Al1 Ru1 (Pm3̄m), free-standing 4.01 nm thick (110) film, 19-layer slab; r²SCAN (remark: a slightly lower magnetic state may exist); density of states at the Fermi level 0.810 states/(eV atom)
gas-phase dissociative electron attachment e⁻ + YH(NMe2)2 → YH(NMe2)⁻ + NMe2; ωB97M-V//ωB97X-D3(BJ) (remark: not checked against measurements); thermodynamic threshold energy at 0 K 2.97 eV
one Pd atom replacing one Si atom 6.1 Å under the Si-terminated (111) face of CoSi₂; BEEF-vdW on rescaled rev-vdW-DF2 geometries (remark: the same calculation in rev-vdW-DF2 missed its lab check on pure metals; the thin clean slab is slightly more stable with its upper planes slid); substitution energy of Pd for Si relative to bulk Pd and bulk Si 0.87 eV
(NH₂ + H)/Si(100)-(2×1) (one pair per dimer, all NH₂ on one side of the row), N atom (bonded to 2 C and Zr; accepting an H bond from N; one of 4 alike) of intact adsorbed Zr(NMe2)4, coverage 0.85 × 10¹⁴ cm⁻²; PBEsol ΔSCF on r2SCAN+rVV10 geometries (remark: its lab check passed, but had no case like this); N 1s binding energy (referenced to the vacuum level of the adsorbate-free surface, calibrated to one measured line) 401.72 eV